DFT results

Calculations on monoclinic CuCrP2S6 (space group P21/c, #14) with HSE06 hybrid DFT yield a computed band gap of 2.31 eV.
Calculations on tetragonal Sr5Ga3 (space group I4/mcm, #140) with HSE06 hybrid DFT yield a computed band gap of 0.00 eV.
With r2SCAN meta-GGA, we obtain for NiAl31O48 (space group P1) a computed band gap of 0.62 eV.
Calculations on HgCr2O4 (space group Fd-3m) with HSE06 hybrid DFT yield a computed band gap of 2.40 eV.